Simulation summary

At the HSE06 level, Ni on Al's site in wurtzite AlN (P63mc) (charge 0, spin 3/2, about C3v symmetry, nucleus: Al with 4 N at 1.88 to 1.90 Å, 3.08 Å from the atom with the most spin, mean of 3 alike) shows a quadrupole coupling eQVzz/h of ²⁷Al of 2.13 MHz, a field-gradient asymmetry η of 0.09, a net spin on the atom (in its Voronoi cell) of 0.005 electrons, a net p spin on the atom (in its PAW sphere) of 0.001 electrons and a net d spin on the atom (in its PAW sphere) of 0.002 electrons. At the DD-PBE0 on HSE06 geometries level, a magnesium atom occupying an aluminum lattice site in theta-alumina (charge 0, spin 1/2, on the Al site with 6 O at a mean 1.93 Å, about C1 symmetry, nucleus: Al with 4 O at 1.73 to 1.83 Å, 1.83 Å from the atom with the most spin) (remark: HSE06, which gave the structure, may spread the hole too far) shows a quadrupole coupling eQVzz/h of ²⁷Al of 10.7 MHz and a net spin on the atom (in its Voronoi cell) of -0.003 electrons.